Calculated properties

ligand redistribution SiH3N(CH3)2(g) + BBr3(g) → SiH2BrN(CH3)2(g) + BHBr2(g) | transition-state theory with Eckart tunneling on ωB97M-V//ωB97X-D3(BJ) (remark: not checked against measurements) | log10 of the rate constant in cm³ molecule⁻¹ s⁻¹ (100 °C, high-pressure limit): -19.2 | log10 of the rate constant in cm³ molecule⁻¹ s⁻¹ (200 °C, high-pressure limit): -18.4 | log10 of the rate constant in cm³ molecule⁻¹ s⁻¹ (300 °C, high-pressure limit): -17.9 | log10 of the rate constant in cm³ molecule⁻¹ s⁻¹ (400 °C, high-pressure limit): -17.6
an O vacancy with added N near the interface of amorphous Al2O3 on amorphous InGaZnO4, 0.7 Å into the amorphous InGaZnO4 from interface 2 | HISS (remark: one site in one model; a lower structure may be missing; the passivant doesn't stay bonded at the defect; includes a wider rearrangement of the stack; an unsure charge correction; its depth differs with its charge; not checked against measurements) | binding energy (positive if bound) relative to a free N atom (Fermi level at the VBM of amorphous InGaZnO4): 8.77 eV | binding energy (positive if bound) relative to a free N atom (Fermi level at mid-gap of amorphous InGaZnO4): 3.44 eV
amorphous In-Ga-Zn-O (In:Ga:Zn = 1:4:1), O atom (bonded to 3 Ga; 2.87 Å from the defect) at an O vacancy (charge +2; the missing O was bonded to 3 Ga; nearest metals Ga at 2.4 Å, Ga at 2.7 Å, Ga at 2.9 Å, Ga at 3.3 Å and Ga at 3.5 Å) | LAK on r2SCAN geometries (remark: such values missed their lab check; a learned potential made the glass) | quadrupole coupling C_Q of ¹⁷O: 4.33 MHz
amorphous In-Ga-Zn oxide (In:Ga:Zn = 3:1:1), O atom (bonded to 4 In at 2.11 to 2.61 Å), defect-free, quenched sample 7 | r2SCAN with semicore states (remark: such values missed their lab check; a learned potential made the glass) | quadrupole coupling C_Q of ¹⁷O: 3.96 MHz
hydroxylated monoclinic HfO2(001), with 7.6 bridging OH per nm², ordered monolayer of the aminosilane C14H16F17NSi (O-H* + R-SiMe2(NMe2) → O-SiMe2R* + HNMe2, R = 1H,1H,2H,2H-perfluorodecyl), 2.53 molecules per nm², 2 per cell | r2SCAN+rVV10 on rev-vdW-DF2 geometries (remark: not checked against measurements) | reaction energy per molecule (from the uncoated surface and the gas, negative if favourable): -1.55 eV
amorphous ternary oxide containing indium and gallium in a mole ratio of 1 to 2, O atom (bonded to 1 In and 2 Ga; 3.34 Å from the defect) at an O vacancy (charge +2; the missing O was bonded to 2 Ga; nearest metals Ga at 1.9 Å, Ga at 2.7 Å, Ga at 2.8 Å, In at 2.8 Å and Ga at 3.1 Å) | LAK on r2SCAN geometries (remark: such values missed their lab check; a learned potential made the glass; the sign means little, as η is near 1) | quadrupole coupling C_Q of ¹⁷O: 3.85 MHz
transition state of the gas-phase protolysis Rh(EtCp)(CO)2 + PH3 → Rh(PH2)(CO)2 + EtCpH, singlet path; EtCpH: 1-ethylcyclopentadiene | ωB97X-D3(BJ) | Rh-C distance (breaking bond): 2.31 Å | Rh-C Mayer bond order (breaking bond): 0.59 | H-P distance (breaking bond): 1.70 Å | H-P Mayer bond order (breaking bond): 0.48 | Rh-P distance (forming bond): 2.31 Å | Rh-P Mayer bond order (forming bond): 0.75
surface-bound Al(CH2CHCH2)Cl2 on aluminum-terminated Ni2Al3(10-11) | optB88-vdW//rev-vdW-DF2 (remark: the same calculation in rev-vdW-DF2 missed its lab check on binding energies) | harmonic free energy of adsorption at 10 Pa (200 °C): -1.38 eV | harmonic free energy of adsorption at 10 Pa (300 °C): -1.07 eV | harmonic free energy of adsorption at 10 Pa (400 °C): -0.76 eV